Within r²SCAN, Ti6BiN (titanium bismuth nitride) (No. 166) is found to have a mean ε2 over 800–2500 nm (interband only, no Drude term) of 31. Within r²SCAN, DyCoSi (dysprosium cobalt silicide) (No. 62) is found to have a mean ε2 over 800–2500 nm (interband only, no Drude term) of 27. Within r²SCAN, intermetallic Pd2Pt3 (No. 139) is found to have a mean ε2 over 800–2500 nm (interband only, no Drude term) of 52. Within r²SCAN, intermetallic Nb2Ni2In (No. 136) is found to have a mean ε2 over 800–2500 nm (interband only, no Drude term) of 50.